DFT results

At the r2SCAN level, interstitial fluorine in amorphous indium gallium zinc oxide (In:Ga:Zn = 5:1:3) (at a site where it rests at charge -1 as a fluoride ion, with F bonded to In at 2.16 Å, In at 2.23 Å, Zn at 2.30 Å, Fermi level at the conduction band minimum, against ½F2) (remark: a learned potential made the glass; not checked against measurements; one site in one model) shows an energy required to form the defect in charge state -1 of -3.20 eV.

At the HSE06 level, the La-Au compound LaAu (Cmcm, #63) (r2SCAN structure, axes a < c < b) shows a vF (Fermi-surface average) of 6.42 ×10⁵ m/s.

At the HSE06 on r2SCAN geometries level, an O atom (bonded to 2 In and 2 Zn; to 2 In and 1 Zn without the defect; 2.45 Å from the defect) at an O vacancy holding two H (charge 0; as one H on metal and a hydroxyl; the missing O was bonded to 3 In; nearest metals In at 2.0 Å, In at 2.1 Å, In at 2.3 Å, Zn at 3.0 Å and Zn at 3.2 Å) in amorphous InGaZnO4 (a-InGaZnO4) (remark: such values missed their lab check; a learned potential made the glass; it may ionize in a larger cell; includes a lasting rearrangement of the glass) shows a ¹⁷O NMR quadrupolar coupling parameter C_Q of -2.43 MHz.

At the r2SCAN+rVV10 level, a superlattice of alternating rutile TiO2 and ZrO2 layers in the (100) orientation (5 and 1 cation planes in turn, stress-free, space group P2) (remark: not checked against measurements; the rutile cell can't hold a distortion that may lower it) shows an average length of the bonds to titanium of 1.959 angstrom, a shortest nearest-neighbour bond length at Ti sites of 1.899 angstrom, an effective coordination number (ECoN) of Ti of 5.9, a maximum Ti displacement from the ideal position of 0.14 angstrom, an average length of the bonds to zirconium of 2.069 angstrom and a shortest nearest-neighbour bond length at Zr sites of 2.049 angstrom.

At the r2SCAN+rVV10 level, Pca2₁ ZrO2 with 6.25% In on cation sites, compensated by vacancies on 1.56% of O sites ((111) film at 0% biaxial strain, one quasi-random Zr30In2O63 cell, single domain, axis 1 the long one and 3 along the polarization as counted from fluorite) (remark: not checked against measurements) shows an elastic tensor component C11 of 357 GPa, an elastic tensor component C22 of 378 GPa, an elastic tensor component C33 of 377 GPa, an elastic tensor component C23 of 129 GPa, an elastic tensor component C13 of 112 GPa and an elastic tensor component C12 of 144 GPa.

At the r2SCAN level, an O atom (bonded to 3 In and 1 Zn; 2.92 Å from the defect) at interstitial H (charge -1; as H on metal; nearest metals Ga at 1.8 Å, In at 1.9 Å, Ga at 2.8 Å, In at 3.1 Å and In at 3.3 Å) in amorphous In-Ga-Zn-O (In:Ga:Zn = 2:2:1) (remark: such values missed their lab check; a learned potential made the glass; usually not the lowest form at this charge; the sign means little, as η is near 1) shows a ¹⁷O NMR quadrupolar coupling parameter C_Q of -2.73 MHz and a ηQ of 0.94.

At the rev-vdW-DF2 level, MeNH2 adsorbed on bare NiSi(010), in the setting Pnma, whose b is the shortest axis (coverage 0.89 per nm², intact) (remark: not checked against measurements; the thin slab distorts; the surface is metastable, as it has a lower form) shows an adsorption energy E_ads (negative = exothermic) of -1.44 eV.

At the r2SCAN+rVV10 level, MoCl5 on Si(100)-(2×1) with each dimer atom capped by a single H (coverage 0.85 per nm², intact) (remark: not checked against measurements; the gap nearly closes, so it's sensitive to the cell and method) shows an adsorption energy E_ads (negative = exothermic) of -0.74 eV.